Simulation summary

cubic antiperovskite AuCa3N, -2.4% uniaxial strain along [001] by r2SCAN+SOC → DOS within ~0.2 eV of EF 0.397 states/eV per atom, E_strained − E_unstrained 4.599 meV/atom, tension-positive uniaxial stress -2.848 GPa
Cl6Cs2HgPb in Fm-3m by DFT-PBEsol → E_form -1.41 eV per atom
Al3NiW2 in R-3m, -3% uniaxial strain along [0001] by DFT-PBEsol → DOS within ~0.2 eV of EF 0.394 states/eV per atom, E_strained − E_unstrained 16.91 meV/atom, tension-positive uniaxial stress -13.57 GPa
F6PdSc in P-1 by DFT-r2SCAN → DOS within ~0.2 eV of EF 0.563 states/eV per atom